r²SCAN gives the (11-21) facet of TaCrSi in P-62m, No. 189 (CrSi-terminated, with Ta beneath) a work function φ of 4.49 eV.
r²SCAN gives the (11-1) facet of monoclinic ZrMo$_{2}$O$_{8}$ in C2/c, No. 15 (terminated by 2 O, with O beneath) a calculated surface bandgap E$_{g}$ of 3.04 eV.
r²SCAN gives a random solid solution of Lu$_{0.375}$Bi$_{0.625}$VO$_{4}$ in I4$_{1}$/amd, No. 141 a mean nearest-neighbor Lu–O bond distance of 2.35 Å and a mean nearest-neighbor Bi–O bond distance of 2.43 Å.
r²SCAN predicts that the (010) facet of Sc$_{6}$GeS$_{5}$ in C2/m, No. 12 (Sc$_{2}$S$_{2}$-terminated, with Sc$_{2}$GeS beneath) has an outward displacement of the outermost Sc atoms relative to the slab centre of -0.19 Å and an outward displacement of the outermost S atoms relative to the slab centre of 0.06 Å.
r2SCAN with HSE06 band edges predicts that substitutional Mg on the Ga site in Ca$_{2}$BiGaO$_{6}$ in P2$_{1}$/c, No. 14 (in equilibrium with the host's decomposition products) (remark: further charges may be stable) has a ΔH$_{f}$ (E$_{F}$ = E$_{VBM}$ + E$_{g}$/2) of 1.11 eV.
r²SCAN predicts that Ag$_{i}$ migration in HfO$_{2}$ (polar orthorhombic, charge state 0, unpaired electrons: 1) (remark: this method missed its lab check) has a [0 0 1] migration barrier of 1.24 eV.
r2SCAN+rVV10 with HSE06 band edges gives substitutional Sr on the Ac site in AcCl$_{3}$ in P6$_{3}$/m, No. 176 (remark: further charges may be stable) a 0–0 transition energy for electron capture starting from charge state 0 of 4.96 eV, a d$_{FC}$ (electron capture, initial charge state 0) of 1.74 eV, a mean phonon energy ħω for electron capture at q = 0 of 25 meV, a lower-bound estimate of the Huang–Rhys parameter S for electron trapping in charge state 0 of 69.7, a classical nonradiative multiphonon (NMP) barrier for electron capture in charge state 0 of 1.49 eV and a luminescence peak if a centre of charge 0 captures an electron radiatively of 3.22 eV.
r2SCAN with HSE06 band edges gives substitutional Sr on the K site in K$_{2}$UO$_{4}$ in I4/mmm, No. 139 (in the growth environment that most promotes this defect) a ΔH$_{f}$ (E$_{F}$ = E$_{VBM}$ + E$_{g}$/2) of -0.47 eV.